DFT results

crystal & space group & system & method & remark & ionization potential [eV] \\
\hline
ordered ReS1.5Se0.5 & P-1 & nanosheet, 2L & rev-vdW-DF2 & - & 5.80 \\
PbO2 & Pnnm & (010) surface, 12.5 Å film & DFT-LDA & - & 8.09 \\
In2ZrSe3 & P21/m & sheet, 1 layer & DFT-LDA & - & 4.38 \\
(010)-oriented HgZn2SSe2 surface & Cm & slab thickness = 4.0 Å & DFT (PBEsol) & - & 5.71 \\
Ag2AlBSe4 & I-4 & (100) surface, 5.8 Å film & mBEEF & - & 6.24 \\
Pb2ZnO2Cl2 & C2/m & nanosheet, layer count 1 & HSE06 hybrid DFT & - & 6.49 \\
(110)-oriented LaCN2F surface & P2_1/m & slab thickness = 12.6 Å & r2SCAN+rVV10 & doubtful: the cell isn't fully relaxed & 5.51 \\
GeO & Pmn2_1 & nanosheet, layer count 1 & DFT-LDA & - & 6.06 \\
(100)-oriented RuPS surface & P2_1/c & slab thickness = 5.3 Å & HISS+SOC & - & 5.50 \\
Hf2SSe3 & Pmn21 & sheet, 2 layers & DFT-LDA & doubtful & 5.77 \\
(100)-oriented Zr2N2O surface & I4/mmm & slab thickness = 10.0 Å & DFT-LDA & - & 4.68 \\
(100)-oriented KCaAs surface & P4/nmm & slab thickness = 5.1 Å & DFT (PBEsol) & - & 2.50 \\